rVV10 run on GeS2 in P42/nmc, Re substituting for Ge, 1 in 8 (remark: doubtful) finished: total spin moment per cell = 0.104 μ_B, largest local spin magnetic moment μ_spin = 0.050 μ_B
PBEsol run on tetragonal KBa₄Bi₃O in I4/mcm, no. 140, neutral missing oxygen atom, 36-atom cell (remark: doubtful: it relaxed to a cell whose proportions differ from the given one's by over 8%) finished: total spin moment per cell = 0.248 μ_B, largest local spin magnetic moment μ_spin = 0.026 μ_B